Computed values

optB86b-vdW run on a bilayer of WSSe (S-W-Se from the bottom) on WSSe (Se-W-S from the bottom) midway between AbA BcB and AbA CaC stacking, under a vertical pressure of 2 GPa, sites lettered from the bottom, anions in capitals (remark: not checked against measurements; sensitive to the choice of valence shells) finished: stacking energy (enthalpy) relative to AbA BcB = 28.06 meV per unit cell, distance from the top atomic plane of the lower layer to the bottom atomic plane of the upper layer = 2.930 Å
optB86b-vdW run on MoSSe bilayer at 50% of the way from AbA BcB to AbA CaC stacking, upper layer S-Mo-Se and lower layer Se-Mo-S (bottom to top), out-of-plane pressure of 1 GPa, stacking labeled bottom to top, anions in uppercase (remark: not checked against measurements; sensitive to the choice of valence shells) finished: stacking energy (enthalpy) relative to AbA BcB = 23.21 meV per unit cell, distance from the top atomic plane of the lower layer to the bottom atomic plane of the upper layer = 2.990 Å